{"compound": "K2MgTe2", "space_group": "Ibam", "method": "r2SCAN+rVV10", "theoretical energy gap [eV]": 2.96}
{"compound": "Ac5 Ba1 Te8", "space_group": "I-4", "method": "r2SCAN+rVV10", "theoretical energy gap [eV]": 0.00}